Simulation summary

| compound | space group | system | theory | bulk modulus [GPa] | measured |
|---|---|---|---|---|---|
| hexagonal AgScO2 | No. 194 | using the LuAgO2 cell parameters | PET-MAD-S 1.6 (machine-learned potential) | 78 | - |
| hexagonal barium monoselenide | No. 194 | - | r2SCAN | 37 | BaSe (NaCl type, Fm-3m): bulk modulus = 36 GPa (mean cation polyhedral modulus, equals crystal's by symmetry) |